Calculated properties

Task: estimate the DFT (r2SCAN) result for an O atom (bonded to 1 In, 1 Ga and 1 Zn; 3.07 Å from the defect) at an O vacancy with one H 2.6 Å away (charge -1; as H on metal; the missing O was bonded to 2 In and 2 Zn; the metals nearest to the vacant site are In at 1.6 Å, In at 2.0 Å, Zn at 2.2 Å, Zn at 2.3 Å and Ga at 3.4 Å) in low-density a-InGaZnO$_4$ (ρ = 5.24 g/cm³) (remark: such values missed their lab check; a learned potential made the glass; metals trap two of the electrons, and in HSE06 such forms are almost never as stable as charge +1).
Answer: ¹⁷O quadrupole coupling constant (C_Q) -4.64 MHz and EFG asymmetry parameter η 0.70

Q: What does DFT (r2SCAN) give for an O atom (bonded to 3 In and 1 Zn; 3.08 Å from the defect) at interstitial H (charge -1; as a hydroxyl; nearest metals Zn at 2.4 Å, Zn at 2.5 Å, Zn at 2.7 Å, Zn at 2.8 Å and In at 2.8 Å) in a-In-Zn-O (cation ratio In:Zn = 1:5) (remark: such values missed their lab check; a learned potential made the glass; it may ionize in a larger cell; metals trap two of the electrons, and in HSE06 such forms are almost never as stable as charge +1; includes a lasting rearrangement of the glass)?
A: The ¹⁷O quadrupole coupling constant (C_Q) is -2.25 MHz and the EFG asymmetry parameter η is 0.50.

Q: What does HSE06 on r2SCAN geometries give for an O atom (bonded to 2 In and 2 Zn; 2.71 Å from the defect) at an O vacancy holding two H (charge 0; as two H on metals; the missing O was bonded to 3 In and 1 Zn; nearest metals In at 2.0 Å, In at 2.1 Å, In at 2.4 Å, Zn at 2.7 Å and In at 3.3 Å) in a-In-Zn-O (cation ratio In:Zn = 2:1) (remark: such values missed their lab check; a learned potential made the glass)?
A: The ¹⁷O quadrupole coupling constant (C_Q) is -2.26 MHz.

Q: What does HSE06 on r2SCAN geometries give for an O atom (bonded to 3 Ga; 2.60 Å from the defect) at an O vacancy with one H 3.9 Å away (charge -1; as H on metal; the missing O was bonded to 2 Ga and 2 Zn; the metals nearest to the vacant site are Ga at 1.4 Å, Ga at 1.7 Å, Ga at 2.1 Å, Ga at 3.0 Å and Ga at 3.6 Å) in a-Ga-Zn-O (cation ratio Ga:Zn = 5:1) (remark: such values missed their lab check; a learned potential made the glass; metals trap two of the electrons; the sign means little, as η is near 1)?
A: The ¹⁷O quadrupole coupling constant (C_Q) is 5.07 MHz.